Simulation summary

Formula	System	Functional	Remark	Stored energy E_stored of the displacement damage after structural relaxation [eV]
InGaAs2	recoiling Ga atom, CuAu-ordered zinc blende structure, bonded to 4 As, 144-atom cell at 0 K, kicked about 3° off [100], 51° from pointing at a bonded neighbour, on a line that passes 1.9 Å from the As atom 4.5 Å ahead, one trajectory after a recoil of 17.2 eV	DFT (r2SCAN)	not checked against measurements	4.74